compound	symmetry	case	method	remark	result
In2AlAs2Sb	Imm2	(100) surface, 4.3 Å film	r²SCAN	-	surface energy 0.48 J m-2
PdCo2	P-3m1	(11-20) facet, slab thickness = 5.3 Å	MACE-MPA-0 (machine-learned potential)	-	surface energy 1.81 J m-2
Mo2TiHfC4	C2/m	(010) facet, slab thickness = 6.2 Å	GGA-PBE	-	average nearest-neighbour interatomic distance 2.063 Å; distance between the top and bottom atomic planes of the slab 4.705 Å; closest atom–atom distance 1.975 Å
Al2Ga2InAs5	R3m	(11-20) facet, slab thickness = 8.1 Å	PET-MAD-S 1.6 (machine-learned potential)	-	surface energy 0.68 J m-2
Sb2S3	C2/m	substitutional Br impurity at the S site (BrS) (3-fold site), 1 of 18 replaced	r2SCAN+rVV10	doubtful: it includes the strain energy of another functional's geometry	substitution energy 0.37 eV
ordered Cd0.2Zn0.8Se	R3m	(11-20) facet, slab thickness = 4.1 Å	r²SCAN	-	E_vac − E_VBM 6.11 eV
3R-MoSe2	R3m	nanosheet, 1-layer-thick film	PW91	-	E_vac − E_VBM 5.35 eV
H4CdZnO4	P2/m	substitutional Cu impurity at the Zn site (CuZn), 1 of 4 replaced	rev-vdW-DF2	-	computed maximum bandgap in the neighbourhood of the Fermi energy 0.880 eV; computed energy of the lowest unoccupied state relative to the highest occupied state 0.880 eV
NbS	P-3m1	neutral C interstitial (C_i), 36-atom simulation cell	GGA-PBEsol	-	DOS within ~0.4 eV of EF 0.562 states/eV per atom
IrBa2O4	-	(001) surface slab, film thickness ~13 Å, plane indexed on the ordered lattice, Sr replacing the outermost Ba atoms	LDA	-	work function Φ 3.15 eV
Co	-	(001) surface slab, ~12 Å thick, outermost Co replaced by Ni	WC	-	net magnetic moment μ 1.40 μ_B/atom
GeBiSbTe4	-	neutral Te vacancy (VTe) (next to 3 Bi and 3 Ge) in a sheet, 28-atom simulation cell	HSE06@PBE	doubtful	E_vac − E_VBM 4.44 eV